Simulation summary

GGA-PBEsol gives neutral hafnium on the vanadium site (site 2 of 3) in V3Nb2HfN6 (No. 156) (48-atom supercell) (remark: doubtful: the average over energy may be far from the value at the Fermi level itself, and can even change the other way) a density of electronic states g(E) within roughly 0.4 eV on either side of the Fermi level of 0.370 states/eV per atom.
GGA-PBEsol gives a phosphorus substitutional on nitrogen in Zr4ScN4 (No. 87) (1 out of 16) a density of electronic states g(E) within roughly 0.4 eV on either side of the Fermi level of 0.367 states/eV per atom.
LDA+U predicts that the neutral lithium interstitial in AmOCl (americium oxychloride) (No. 129) (24-atom supercell) (remark: doubtful) has a density of electronic states g(E) within roughly 0.4 eV on either side of the Fermi level of 0.264 states/eV per atom and a spin polarisation near the Fermi level of 100 %.
GGA-PBEsol predicts that Cu5NiCo6 (No. 6) has a density of electronic states g(E) within roughly 0.4 eV on either side of the Fermi level of 1.029 states/eV per atom, a spin polarisation near the Fermi level of -65.13 % and a largest atomic spin magnetic moment of 1.667 μB.
r2SCAN+rVV10+SOC gives neutral zirconium on the magnesium site in Zr5Mg4 (No. 139) (27-atom supercell) a density of electronic states g(E) within roughly 0.4 eV on either side of the Fermi level of 0.968 states/eV per atom.
HSE predicts that La6LuYO2 (No. 51) has a density of electronic states g(E) within roughly 0.4 eV on either side of the Fermi level of 0.741 states/eV per atom.
LDA gives a cadmium substitutional on antimony in SnAlZr10Sb4 (No. 97) (12.5% Cd doping) a density of electronic states g(E) within roughly 0.4 eV on either side of the Fermi level of 0.814 states/eV per atom.
vdW-DF3-opt2 predicts that Nb2Zr2C3 (No. 166) has a density of electronic states g(E) within roughly 0.4 eV on either side of the Fermi level of 0.536 states/eV per atom.
r2SCAN+rVV10 predicts that a germanium substitutional on silicon (site 4 of 4) in Pd2TiZrSi4 (No. 6) (12.5% Ge doping) has a density of electronic states g(E) within roughly 0.4 eV on either side of the Fermi level of 0.412 states/eV per atom.
HSE gives BaCa6Mg2 (P4/mmm) a density of electronic states g(E) within roughly 0.4 eV on either side of the Fermi level of 0.925 states/eV per atom.
r²SCAN gives a vanadium substitutional on tungsten (site 1 of 2) in Al2Mo3W3 (No. 25) (1 out of 12) a density of electronic states g(E) within roughly 0.4 eV on either side of the Fermi level of 0.391 states/eV per atom.
r²SCAN predicts that a neutral Zr vacancy in ZrGe (Cmcm) (24-atom cell) has a density of electronic states g(E) within roughly 0.4 eV on either side of the Fermi level of 0.382 states/eV per atom.